Mo$_7$Re$_4$RuAl$_2$ [P4/mmm] | r2SCAN meta-GGA | cell volume per atom 15 Å3/atom
Ba6Sn2NBr [P21/c] | a learned potential | energy difference E(lowest other structure found) − E(crystal) with both relaxed by an ML potential instead of DFT 21 meV per atom
B2 LaMg [Pm-3m] | r2SCAN meta-GGA | shear modulus of elasticity 21 GPa | Young's modulus E 53 GPa
CoFeO3 [Pnma] | r2SCAN+U | maximum atomic magnetic moment μ$_{max}$ 3.92 μB | saturation magnetization 0.00 T | energy advantage of parallel spin alignment over the best alternative arrangement -92 meV per magnetic atom